Simulation summary

Q: What does rev-vdW-DF2 give for ordered SnSe₀.₈₇₅S₀.₁₂₅ [Cm]?
A: The enthalpy of mixing ΔH_mix from the Pnma end members SnS and SnSe is 2.364 meV/atom.